Compound	Space group	Case	Functional	Remark	Result	experiment
GeO8Zr3	#47	-	r2SCAN	-	hole eff. mass (directional harmonic avg.) 2.126 m_0	-
SeTeZn2	#156	-	LDA	-	hole eff. mass (directional harmonic avg.) 0.200 m_0; Voigt–Reuss–Hill shear modulus 27.53 GPa; isotropic Young's modulus in the Voigt–Reuss–Hill (VRH) scheme 71.84 GPa; C11 100.1 GPa; C12 45.46 GPa	-
Al8Te4Se3S	P3m1	-	r2SCAN+D3(BJ)	-	hole eff. mass (directional harmonic avg.) 0.456 m_0	-
Bi6Cd4ClI	#5	-	r2SCAN	-	hole eff. mass (directional harmonic avg.) 0.275 m_0	-
BaOPbS	#160	-2% axial strain in the [0001] direction	PBE	doubtful	hole eff. mass (directional harmonic avg.) 0.774 m_0	-
Mg2Zn2S3Se	P3m1	-	PBEsol	-	hole eff. mass (directional harmonic avg.) 0.595 m_0	-
WTe2 (tungsten telluride)	-	sheet	LDA	-	hole eff. mass (directional harmonic avg.) 0.416 m_0	-
H4KN2Rb	#6	+1.5% [100] uniaxial strain, lateral dimensions fixed	LDA	doubtful	hole eff. mass (directional harmonic avg.) 1.460 m_0	-
LiAgGa2S4	I-42m	-	PBEsol+D3	-	hole eff. mass (directional harmonic avg.) 0.815 m_0	-
In2Ga3P5 (indium gallium phosphide)	#160	-	r2SCAN	-	hole eff. mass (directional harmonic avg.) 0.259 m_0	-
HfZrO4 (hafnium zirconate)	#115	+3% axial strain in the [001] direction	PBEsol	-	hole eff. mass (directional harmonic avg.) 1.315 m_0; E_strain 8.056 meV/atom; uniaxial tensile stress (negative in compression) 7.642 GPa	-
SiO2 (silicon dioxide)	#56	+1% biaxial strain parallel to (100)	r2SCAN	doubtful	hole eff. mass (directional harmonic avg.) 2.412 m_0	-
rutile nickel difluoride	#136	+0.8% biaxial strain parallel to (001)	r2SCAN	-	hole eff. mass (directional harmonic avg.) 6.247 m_0; largest on-site spin moment 1.707 μ_B; E_strain 0.795 meV/atom; mean biaxial stress (tension positive) 1.434 GPa	unstrained NiF2 (tetragonal, P42/mnm): ordered moment = 2 μB (for Ni, 23 K)
InAl4Sb5	R3m	on the lattice of InGa4Sb5	PBEsol	-	hole eff. mass (directional harmonic avg.) 0.170 m_0	-
GeN4Si2	#11	+1% axial strain in the [010] direction	PBE+D3(BJ)	-	hole eff. mass (directional harmonic avg.) 1.103 m_0	-
Al3AsSb2	#156	-	PBE	-	hole eff. mass (directional harmonic avg.) 0.188 m_0	-